Simulation summary

[r2SCAN+rVV10] TeMo3O12 in Pm: mean atomic volume = 12.1 Å³ per atom
[r2SCAN+rVV10] hexagonal silicon carbide in P-6m2: calculated E_g (direct) = 2.240 eV [observed: SiC (3C, F-43m): smallest direct gap = 6.0 eV (298 K)]
[r2SCAN meta-GGA] AgPd6AuSn4 in P-3m1, at 1.5 GPa: mean atomic volume = 17.1 Å³ per atom
[DFT (PBEsol)] hexagonal Ti3Co3Ge2Si in P-62m, -1.5% (0001) biaxial strain: mean density of states in a window of roughly ±0.2 eV centred on E_F = 0.734 states/eV per atom, maximum atom-resolved spin moment = 0.000 μB, total energy per atom referenced to zero strain = 4.945 meV atom⁻¹, mean in-plane stress σ_∥ (positive = tensile) = -4.438 GPa
[r2SCAN meta-GGA] tetragonal TaAl in P4/mmm, lattice fixed to that of VAl (remark: doubtful): Fermi velocity averaged over the Fermi surface = 6.425 10⁵ m/s
[DFT (PBE)] Fe2Cu2InAl in P-6m2, on the lattice of Pt2Cu2InAl: net magnetization = 0.82 μB/atom
[PW91] Hf3ZrO8 in Amm2 (remark: doubtful: it includes the strain energy of another functional's geometry): relative energy E_rel (reference: I-42m ordering) = -0.116 meV atom⁻¹
[DFT (PBE)] trigonal GeCSi2O8 in P3: formation energy = -1.98 eV atom⁻¹
[DFT (PBEsol)] tetragonal In8PAs7 in I-42m, at 1 gigapascals: calculated electronic band gap = 0.00 eV
[DFT-LDA] trigonal Te in P3221, -4.5% uniaxial strain along [1-100]: total energy per atom referenced to zero strain = 7.824 meV atom⁻¹, longitudinal stress in uniaxial tension (+) or compression (−) = -1.730 GPa
[PET-OMat-S (machine-learned potential)] Pb6S5Se in P-3m1: G_VRH = 25.76 GPa, VRH Young's modulus = 65.56 GPa, C11 = 80.30 GPa, C12 = 25.42 GPa, C13 = 38.03 GPa, C33 = 68.96 GPa
[PBE+D3(BJ)] Ag2CuSn in C2/m, at 0.5 GPa: mean density of states in a window of roughly ±0.2 eV centred on E_F = 0.264 states/eV per atom, Fermi velocity averaged over the Fermi surface = 9.837 10⁵ m/s